Computed values

compound; space group; case; method; remark; result; experiment
AlYO3; P3m1; (11-20) surface, 8.3 Å film; LDA; -; computed minimum direct energy gap 2.610 eV; -
GeSiC2; R3m; (11-20) surface, 9.5 Å film, hydrogen-capped; PBEsol; -; E_vac − E_VBM 4.8 eV; -
YRu2Si2; I4/mmm; -; PBEsol; -; D(E) averaged from about 0.4 eV below to about 0.4 eV above EF 0.519 states/eV per atom; -
Ag2NiSn; P4/nmm; (100) surface, 8.3 Å film; LDA; doubtful: it includes the strain energy of another functional's geometry; surface energy σ 1.2 J/m²; -
In2GaTe4; P3m1; -; LDA; -; enthalpy of formation -0.2 eV/atom; -
Au3CuSn4; C2/m; -; PBE; -; volume 23 Å³/atom; -
In2SbBi; R3m; (11-20) surface, 4.8 Å film; HSE06; -; computed energy gap 1.4 eV; -
HfGeO4; Ima2; -; PBE; -; enthalpy of formation -2.4 eV/atom; -
Mn5O8; C2/m; W substituting for Mn (site 1 of 3), 1 in 10; r2SCAN+rVV10; -; computed E_LUMO − E_HOMO 0.115 eV; -
WSe2; -; freestanding sheet; HSE06; -; electron affinity (EA) 3.5 eV; -
NbRu2Al; P4/mmm; (110) surface, 11.0 Å film; MACE-MPA-0 (machine-learned potential); -; surface energy σ 2.1 J/m²; -
EuPtAl2Ga; Fmm2; -; PBEsol; -; "D(E) averaged from about 0.4 eV below to about 0.4 eV above EF 1.042 states/eV per atom; spin polarization ratio near the Fermi energy 61.80 %; largest atomic spin magnetic moment 6.639 μB; mixing energy relative to EuPtGa3 and EuPtAl3 in the I4mm structure -71.54 meV per atom"; -
HfSn2S6; C2/m; -; PBE+D3(BJ); -; enthalpy of formation -0.9 eV/atom; -
CoO; -; film, in (001) orientation,, around 12 angstroms thick, outermost cobalt swapped out for manganese; PBEsol; -; "D(E) averaged from about 0.2 eV below to about 0.2 eV above EF 1.110 states/eV per atom; largest atomic spin magnetic moment 3.709 μB"; -
SrMn2As2; P-3m1; Ge_As, 1 of 12 replaced; MACE-MPA-0 (machine-learned potential); not the ground state; substitution energy E_sub 0.9 eV; -
In5P4Sb; R3m; (11-20) slab, 4.2 Å thick layer; vdW-DF-cx; -; electron affinity (EA) 3.5 eV; -
NbMoWReS8; Pmm2; -; GFN1-xTB (tight binding); doubtful: it relaxed to a cell whose proportions differ from the given one's by over 8%; "D(E) averaged from about 0.4 eV below to about 0.4 eV above EF 0.499 states/eV per atom; maximum zone-centre phonon frequency ω_max of the modelled cell 399.4 cm-1"; -
W2S3Se; P3m1; neutral H_i, simulation box of 24 atoms; r2SCAN+D3(BJ); -; maximum atomic displacement in the host lattice 0.099 angstrom; -
CuInGeSe4; I-4; neutral V_In, simulation box of 35 atoms; PBEsol; -; "M_tot per cell 0.963 μB; largest atomic spin magnetic moment 0.052 μB"; -
BiSbSe3; R3m; freestanding sheet, 1 layer thick; PBE+D3(BJ); -; cleaving energy 0.4 J/m²; -
Pt; Fm-3m; (111) surface, 20.5 Å film; MEAM (force field); -; surface energy σ 1.7 J/m²; Pt (Fm-3m): mean surface energy = 2.28 J/m² (polycrystal)
C; Fd-3m; N_C, with 6.25% nitrogen; revPBE; -; "computed largest eigenvalue gap in the neighborhood of the Fermi level 2.472 eV; computed E_LUMO − E_HOMO 0.000 eV"; undoped C (diamond, Fd-3m): band gap = 5.4 eV (0 K)
alpha-NbPd3; -; (100) slab, 7.9 Å thick layer; r²SCAN; -; E_vac − EF 4.7 eV; -
Ba2CaPbNb4O12; Fmmm; neutral V_Nb, simulation box of 40 atoms; r²SCAN; -; D(E) averaged from about 0.4 eV below to about 0.4 eV above EF 0.152 states/eV per atom; -